At the r2SCAN+rVV10 level, K2CeAg2Se4 (space group C2/m) shows a m<sub>h</sub>* (∥ b) of 0.44 m0, a valence-band hole effective mass at an angle of 16° to a of 7.0 m0 and a hole effective mass at 16° from the normal to the ab plane of 14 m0.
According to r2SCAN shifted to the HSE06 gap, ordered Mg<sub>0.5</sub>Cd<sub>0.5</sub>Cr<sub>2</sub>Se<sub>4</sub> (space group F-43m, no. 216) has an absorption coefficient at 589 nm from direct transitions of 2.9 per μm and a limiting efficiency of a 0.5-micrometre-thick solar cell based on the direct absorption spectrum of 14.6 %.